Crystal, Symmetry, Theory, Remark, Mean Nb–neighbor distance (3 nearest neighbors) [Å]
rhombohedral NbCuO3, "R-3, rhombohedral", DFT-r2SCAN, doubtful, 1.920